First-principles data

According to vdW-DF-C09, Mg2ZnCdO4 [#82] has a volume of 13 Å³ per atom.

According to OFR2, ScZrGa [#107] has a volume of 20 Å³ per atom.

According to r2SCAN, B5N4As [#82] has a volume of 7 Å³ per atom.

At the PET-MAD-S 1.6 (machine-learned potential) level, HfTi2Sn [#47] shows a volume of 19 Å³ per atom.